Computed values

Pd7InGa2 (I4/mmm) | r2SCAN | quadrupole coupling size (Ga) 2.50 MHz | highest NQR line (Ga) 1.25 MHz
Sr2CoPtN (P4/mmm) | r2SCAN | quadrupole coupling size (Co) 1.15 MHz | highest NQR line (Co) 0.246 MHz | field gradient Vzz (N) -2.28 ×10²¹ V/m² | field gradient's asymmetry (N) 0.01 | quadrupole coupling size (N) 1.13 MHz | highest NQR line (N) 0.846 MHz
SrZn (Cmcm) | r2SCAN | quadrupole coupling size (Zn) 13.0 MHz | highest NQR line (Zn) 3.79 MHz
BaHo2CoO5 (Pnma) | r2SCAN+U | quadrupole coupling size (Co) 99.2 MHz | highest NQR line (Co) 20.6 MHz
CuGaAl4Se8 (P-42m) | r2SCAN | quadrupole coupling size (Ga) 2.48 MHz | highest NQR line (Ga) 1.24 MHz | field gradient Vzz (Al) -1.82 ×10²¹ V/m² | field gradient's asymmetry (Al) 0.46 | quadrupole coupling size (Al) 6.44 MHz | highest NQR line (Al) 1.86 MHz
CaPd2As2 (I4/mmm) | r2SCAN | quadrupole coupling size (As) 89.9 MHz | highest NQR line (As) 45.0 MHz
RbV2MoO8 (P-1) | r2SCAN+U | quadrupole coupling size (V) 3.16 MHz | highest NQR line (V) 0.646 MHz | field gradient Vzz (Mo) 5.19 ×10²¹ V/m² | field gradient's asymmetry (Mo) 0.16 | quadrupole coupling size (Mo) 2.76 MHz | highest NQR line (Mo) 0.824 MHz
K2InCl5·H2O (Pnma) | r2SCAN | quadrupole coupling size (In) 17.6 MHz | highest NQR line (In) 2.93 MHz | field gradient Vzz (O) -15.2 ×10²¹ V/m² | field gradient's asymmetry (O) 0.55 | quadrupole coupling size (O) 9.43 MHz | highest NQR line (O) 2.69 MHz
TiPdIn (Cmcm) | r2SCAN | quadrupole coupling size (Pd) 47.3 MHz | highest NQR line (Pd) 14.1 MHz | field gradient Vzz (In) -10.7 ×10²¹ V/m² | field gradient's asymmetry (In) 0.19 | quadrupole coupling size (In) 200 MHz | highest NQR line (In) 33.2 MHz
C18H18FNO (P-1) | r2SCAN+rVV10 | quadrupole coupling size (N) 5.05 MHz | highest NQR line (N) 3.96 MHz | field gradient Vzz (F) 27.4 ×10²¹ V/m² | field gradient's asymmetry (F) 0.13
Ca2InCl5 (Cmcm) | r2SCAN+rVV10 | quadrupole coupling size (In) 73.4 MHz | highest NQR line (In) 12.1 MHz
potassium hexaiodorhenate (P21/c) | r2SCAN+rVV10 | quadrupole coupling size (Re) 67.6 MHz | highest NQR line (Re) 19.6 MHz
KMnAs (P4/nmm) | r2SCAN+rVV10 | quadrupole coupling size (Mn) 17.5 MHz | highest NQR line (Mn) 5.25 MHz | field gradient Vzz (As) 0.016 ×10²¹ V/m² | field gradient's asymmetry (As) 0.00 | quadrupole coupling size (As) 0.119 MHz | highest NQR line (As) 0.059 MHz
C16H12FNO5S (P-1) | r2SCAN+rVV10 | quadrupole coupling size (S) 16.0 MHz | highest NQR line (S) 8.06 MHz | field gradient Vzz (F) 27.5 ×10²¹ V/m² | field gradient's asymmetry (F) 0.19
CaRuSb2 (P4/nmm) | r2SCAN | quadrupole coupling size (Ru) 36.0 MHz | highest NQR line (Ru) 10.8 MHz
LaCo2 (P6/mmm) | r2SCAN | quadrupole coupling size (Co) 35.4 MHz | highest NQR line (Co) 7.59 MHz
CuZrTiO5 (P212121) | r2SCAN+U | quadrupole coupling size (Zr) 24.4 MHz | highest NQR line (Zr) 7.17 MHz | field gradient Vzz (Ti) 3.61 ×10²¹ V/m² | field gradient's asymmetry (Ti) 0.96 | quadrupole coupling size (Ti) 21.5 MHz | highest NQR line (Ti) 4.16 MHz
Ca(OH)Cl·4H2O (P-1) | r2SCAN+rVV10 | quadrupole coupling size (Cl) 2.73 MHz | highest NQR line (Cl) 1.56 MHz
KSrInTe3 (Cmcm) | r2SCAN+rVV10 | quadrupole coupling size (Sr) 24.4 MHz | highest NQR line (Sr) 4.04 MHz | field gradient Vzz (In) -11.2 ×10²¹ V/m² | field gradient's asymmetry (In) 0.51 | quadrupole coupling size (In) 209 MHz | highest NQR line (In) 34.1 MHz
Sr5In2Al3Sn (P-6m2) | r2SCAN | quadrupole coupling size (Al) 2.31 MHz | highest NQR line (Al) 0.684 MHz | field gradient Vzz (Sn) 3.75 ×10²¹ V/m² | field gradient's asymmetry (Sn) 0.00
Sc2CoCu2 (I4/mmm) | r2SCAN | quadrupole coupling size (Co) 3.81 MHz | highest NQR line (Co) 0.817 MHz | field gradient Vzz (Cu) -0.10 ×10²¹ V/m² | field gradient's asymmetry (Cu) 0.00 | quadrupole coupling size (Cu) 0.519 MHz | highest NQR line (Cu) 0.260 MHz
MgIn6Ga2 (Immm) | r2SCAN | quadrupole coupling size (Ga) 12.4 MHz | highest NQR line (Ga) 6.30 MHz
Sr3Mn2O5Cl2 (I4/mmm) | r2SCAN+U | quadrupole coupling size (Cl) 2.70 MHz | highest NQR line (Cl) 1.35 MHz
LiGaSnSe4 (I-4) | r2SCAN+rVV10 | quadrupole coupling size (Ga) 6.74 MHz | highest NQR line (Ga) 3.37 MHz | field gradient Vzz (Sn) -0.28 ×10²¹ V/m² | field gradient's asymmetry (Sn) 0.00 | field gradient Vzz (Se) -31.0 ×10²¹ V/m² | field gradient's asymmetry (Se) 0.78
MgTiIn2 (P4/mmm) | r2SCAN | quadrupole coupling size (Ti) 10.1 MHz | highest NQR line (Ti) 2.17 MHz | field gradient Vzz (In) 8.84 ×10²¹ V/m² | field gradient's asymmetry (In) 0.80 | quadrupole coupling size (In) 165 MHz | highest NQR line (In) 26.0 MHz
HfZn2Al3 (Cmmm) | r2SCAN | quadrupole coupling size (Zn) 4.68 MHz | highest NQR line (Zn) 1.38 MHz
UBr2Cl (Cmcm) | r2SCAN+rVV10 | quadrupole coupling size (Cl) 10.5 MHz | highest NQR line (Cl) 5.25 MHz
Ag3ReBr2F6 (C2/m) | r2SCAN | quadrupole coupling size (Br) 120 MHz | highest NQR line (Br) 63.9 MHz
CrAm2TaO6 (C2/m) | r2SCAN+U | quadrupole coupling size (Ta) 223 MHz | highest NQR line (Ta) 44.8 MHz
RbInThBr6 (P-31c) | r2SCAN+rVV10 | quadrupole coupling size (In) 29.4 MHz | highest NQR line (In) 4.90 MHz | field gradient Vzz (Th) 5.02 ×10²¹ V/m² | field gradient's asymmetry (Th) 0.00 | quadrupole coupling size (Th) 378 MHz | highest NQR line (Th) 113 MHz
KLiThBr6 (P-31c) | r2SCAN+rVV10 | quadrupole coupling size (Li) 0.010 MHz | highest NQR line (Li) 0.005 MHz | field gradient Vzz (Th) 1.45 ×10²¹ V/m² | field gradient's asymmetry (Th) 0.00 | quadrupole coupling size (Th) 109 MHz | highest NQR line (Th) 32.7 MHz
Sr3MnN3 (P63/m) | r2SCAN | quadrupole coupling size (Mn) 13.1 MHz | highest NQR line (Mn) 3.94 MHz | field gradient Vzz (N) 0.90 ×10²¹ V/m² | field gradient's asymmetry (N) 0.88 | quadrupole coupling size (N) 0.445 MHz | highest NQR line (N) 0.432 MHz